We ran DFT (r2SCAN) on Zr2Ag(103) (#139) (Zr2Ag-terminated, with Zr2Ag beneath) and found that its work function is 3.91 eV. We ran r2SCAN+rVV10 on RbYbS2(0001) (#166) (terminated by half a plane of Rb, with S beneath) and found that its work function is 1.40 eV. We ran DFT (r2SCAN) on Nb4Fe2N(110) (#227) (Fe-terminated, with 2 Nb beneath) and found that its work function is 3.85 eV. We ran DFT (r2SCAN) on C15 ScAl2(100) (terminated by half a plane of Sc, with 2 Al beneath) and found that its work function is 3.62 eV. When the (100) surface of Ca4Fe9O17 (C2) (ending in half a plane of O over Ca) is calculated with DFT (r2SCAN), the work function is 3.26 eV. When the (001) surface of ScInGa2 (P4/mmm) (ending in 2 Ga over ScIn) is calculated with DFT (r2SCAN), the work function is 4.59 eV. We ran DFT (r2SCAN) on YTiRuSi2(001) (#119) (terminated by half a plane of Y, with Si beneath) and found that its work function is 2.94 eV. We ran r2SCAN+rVV10 on the (103) surface of HoZrSb (I4/mmm) (ending in Sb over Ho) and found that its work function is 3.98 eV.